[HSE06 on r2SCAN geometries] amorphous InGaZnO4, Ga atom (bonded to 4 O; 3.71 Å from the defect) at interstitial H (charge +1; as a hydroxyl; nearest metals Zn at 2.2 Å, Ga at 2.3 Å, In at 2.4 Å, In at 2.6 Å and Zn at 2.7 Å) (remark: such values missed their lab check; a learned potential made the glass): quadrupole coupling C_Q of ⁷¹Ga = 19.7 MHz
[LAK on r2SCAN geometries] a-In-Ga-O (cation ratio In:Ga = 1:1), Ga atom (bonded to 5 O; 3.17 Å from the defect) at an O vacancy holding two H (charge +2; as one H on metal and a hydroxyl; the missing O was bonded to 1 In and 2 Ga; nearest metals In at 2.0 Å, Ga at 2.2 Å, Ga at 2.2 Å, Ga at 3.2 Å and In at 3.3 Å) (remark: such values missed their lab check; a learned potential made the glass; the structure isn't a minimum in HSE06): quadrupole coupling C_Q of ⁷¹Ga = 20.1 MHz
[DFT (r2SCAN)] amorphous Ga2O3, Ga atom (bonded to 4 O; to 5 O without the defect; 2.85 Å from the defect) at interstitial H (charge -1; as H on metal; nearest metals Ga at 1.6 Å, Ga at 1.9 Å, Ga at 2.8 Å, Ga at 2.9 Å and Ga at 2.9 Å) (remark: such values missed their lab check; a learned potential made the glass; usually not the lowest form at this charge): quadrupole coupling C_Q of ⁷¹Ga = -20.5 MHz, field-gradient asymmetry η = 0.53
[LAK on r2SCAN geometries] a-In-Ga-O (cation ratio In:Ga = 3:1), Ga atom (bonded to 4 O; 3.39 Å from the defect) at an O vacancy holding one H (charge -1; as H on metal; the missing O was bonded to 2 In and 1 Ga; nearest metals In at 2.0 Å, In at 2.0 Å, In at 3.4 Å, In at 3.4 Å and In at 3.5 Å) (remark: such values missed their lab check; a learned potential made the glass; metals trap two of the electrons, and in HSE06 such forms are almost never as stable as charge +1; the sign means little, as η is near 1): quadrupole coupling C_Q of ⁷¹Ga = -9.6 MHz
[r2SCAN with semicore states] amorphous InGaZnO_x (In/Ga/Zn molar ratio 3/1/1), Ga atom (bonded to 4 O at 1.83 to 1.90 Å), defect-free, melt-quenched sample 4 (remark: such values missed their lab check; a learned potential made the glass; the sign means little, as η is near 1): quadrupole coupling C_Q of ⁷¹Ga = -14.3 MHz
[LAK on r2SCAN geometries] amorphous Ga-Zn oxide (Ga:Zn = 1:2), Ga atom (bonded to 4 O; 3.54 Å from the defect) at an O vacancy (charge +2; the missing O was bonded to 2 Ga and 2 Zn; nearest metals Ga at 2.1 Å, Zn at 2.4 Å, Zn at 2.8 Å, Ga at 3.0 Å and Zn at 3.4 Å) (remark: such values missed their lab check; a learned potential made the glass; includes a lasting rearrangement of the glass): quadrupole coupling C_Q of ⁷¹Ga = 17.9 MHz
[LAK on r2SCAN geometries] amorphous InGaZnO_x (In/Ga/Zn molar ratio 2/1/1), Ga atom (bonded to 4 O; 3.01 Å from the defect) at an O vacancy holding two H (charge +2; as one H on metal and a hydroxyl; the missing O was bonded to 1 In, 1 Ga and 2 Zn; nearest metals In at 1.8 Å, Zn at 2.0 Å, Zn at 2.2 Å, Ga at 2.4 Å and Zn at 3.6 Å) (remark: such values missed their lab check; a learned potential made the glass; the sign means little, as η is near 1): quadrupole coupling C_Q of ⁷¹Ga = -8.9 MHz
[LAK on r2SCAN geometries] amorphous In-Ga oxide (In:Ga = 1:5), Ga atom (bonded to 4 O; 2.33 Å from the defect) at interstitial H (charge +1; as a hydroxyl; nearest metals Ga at 2.3 Å, Ga at 2.6 Å, Ga at 2.6 Å, Ga at 2.7 Å and Ga at 2.9 Å) (remark: such values missed their lab check; a learned potential made the glass): quadrupole coupling C_Q of ⁷¹Ga = 4.6 MHz
[DFT (r2SCAN)] amorphous InGaZnO_x (In/Ga/Zn molar ratio 1/4/1), Ga atom (bonded to 6 O; 3.71 Å from the defect) at interstitial H (charge -1; as H on metal; nearest metals Ga at 1.6 Å, Ga at 2.9 Å, Ga at 3.1 Å, In at 3.2 Å and In at 3.2 Å) (remark: such values missed their lab check; a learned potential made the glass; usually not the lowest form at this charge; includes a lasting rearrangement of the glass): quadrupole coupling C_Q of ⁷¹Ga = -19.9 MHz, field-gradient asymmetry η = 0.58
[r2SCAN with semicore states] a-Ga-Zn-O (cation ratio Ga:Zn = 1:1), Ga atom (bonded to 4 O at 1.80 to 1.93 Å), defect-free, melt-quenched sample 2 (remark: such values missed their lab check; a learned potential made the glass): quadrupole coupling C_Q of ⁷¹Ga = 20.5 MHz
[HSE06 on r2SCAN geometries] amorphous Ga-Zn oxide (Ga:Zn = 2:1), Ga atom (bonded to 4 O; 3.98 Å from the defect) at interstitial H (charge +1; as a hydroxyl; nearest metals Ga at 2.2 Å, Ga at 2.3 Å, Ga at 2.6 Å, Ga at 2.8 Å and Ga at 3.4 Å) (remark: such values missed their lab check; a learned potential made the glass): quadrupole coupling C_Q of ⁷¹Ga = -11.2 MHz
[DFT (r2SCAN)] amorphous In-Ga-Zn oxide (In:Ga:Zn = 1:2:1), Ga atom (bonded to 5 O; 2.93 Å from the defect) at interstitial H (charge -1; as a hydroxyl; nearest metals Ga at 2.5 Å, Ga at 2.6 Å, Ga at 2.6 Å, Ga at 2.6 Å and In at 2.6 Å) (remark: such values missed their lab check; a learned potential made the glass; metals trap two of the electrons, and in HSE06 such forms are almost never as stable as charge +1): quadrupole coupling C_Q of ⁷¹Ga = -10.3 MHz, field-gradient asymmetry η = 0.62
[DFT (r2SCAN)] amorphous InGaZnO_x (In/Ga/Zn molar ratio 2/3/1), Ga atom (bonded to 5 O at 1.84 to 2.08 Å), defect-free, melt-quenched sample 2 (remark: such values missed their lab check; a learned potential made the glass): quadrupole coupling C_Q of ⁷¹Ga = -15.9 MHz, field-gradient asymmetry η = 0.59
[DFT (r2SCAN)] amorphous InGaZnO_x (In/Ga/Zn molar ratio 1/3/2), Ga atom (bonded to 4 O; 3.71 Å from the defect) at an O vacancy holding two H (charge +2; as one H on metal and a hydroxyl; the missing O was bonded to 2 In and 1 Ga; nearest metals Ga at 1.9 Å, In at 2.1 Å, In at 2.2 Å, Ga at 3.2 Å and Ga at 3.2 Å) (remark: such values missed their lab check; a learned potential made the glass): quadrupole coupling C_Q of ⁷¹Ga = 15.6 MHz, field-gradient asymmetry η = 0.75
[DFT (r2SCAN)] amorphous InGaZnO_x (In/Ga/Zn molar ratio 10/1/1), Ga atom (bonded to 5 O; 3.90 Å from the defect) at an O vacancy holding one H (charge -1; as H on metal; the missing O was bonded to 3 In; nearest metals Ga at 1.6 Å, In at 2.1 Å, In at 2.1 Å, In at 2.2 Å and In at 3.9 Å) (remark: such values missed their lab check; a learned potential made the glass; it may ionize in a larger cell; metals trap two of the electrons, and in HSE06 such forms are almost never as stable as charge +1): quadrupole coupling C_Q of ⁷¹Ga = -22.8 MHz, field-gradient asymmetry η = 0.71
[HSE06 on r2SCAN geometries] a-In-Ga-O (cation ratio In:Ga = 1:2), Ga atom (bonded to 4 O; to 5 O without the defect; 3.85 Å from the defect) at an O vacancy holding two H (charge 0; as two H on metals; the missing O was bonded to 1 In and 2 Ga; nearest metals Ga at 1.9 Å, In at 2.4 Å, In at 3.1 Å, Ga at 3.3 Å and Ga at 3.4 Å) (remark: such values missed their lab check; a learned potential made the glass; includes a lasting rearrangement of the glass): quadrupole coupling C_Q of ⁷¹Ga = -24.4 MHz
[LAK on r2SCAN geometries] amorphous InGaZnO_x (In/Ga/Zn molar ratio 1/3/6), Ga atom (bonded to 4 O; to 5 O without the defect; 2.86 Å from the defect) at an O vacancy (charge +2; the missing O was bonded to 1 Ga and 3 Zn; nearest metals Zn at 2.1 Å, Zn at 2.4 Å, Ga at 2.5 Å, Ga at 2.9 Å and Zn at 3.2 Å) (remark: such values missed their lab check; a learned potential made the glass; the structure isn't a minimum in HSE06; includes a lasting rearrangement of the glass): quadrupole coupling C_Q of ⁷¹Ga = -21.1 MHz
[LAK on r2SCAN geometries] amorphous Ga-Zn oxide (Ga:Zn = 5:1), Ga atom (bonded to 4 O; to 5 O without the defect; 2.18 Å from the defect) at an O vacancy (charge 0; the missing O was bonded to 3 Ga; nearest metals Ga at 1.5 Å, Ga at 1.6 Å, Ga at 2.2 Å, Ga at 3.4 Å and Ga at 3.7 Å) (remark: such values missed their lab check; a learned potential made the glass): quadrupole coupling C_Q of ⁷¹Ga = 22.4 MHz
[HSE06 on r2SCAN geometries] a-In-Ga-O (cation ratio In:Ga = 2:1), Ga atom (bonded to 5 O; 3.97 Å from the defect) at interstitial H (charge -1; as a hydroxyl; nearest metals Ga at 2.4 Å, In at 2.6 Å, In at 2.6 Å, Ga at 2.8 Å and In at 2.9 Å) (remark: such values missed their lab check; a learned potential made the glass; metals trap two of the electrons, and in HSE06 such forms are almost never as stable as charge +1): quadrupole coupling C_Q of ⁷¹Ga = -5.1 MHz